Simulation summary

## Co3Pd2 (space group P3m1)
DFT (PBEsol) results
lattice constant a: 2.616 Å
lattice constant c: 20.77 Å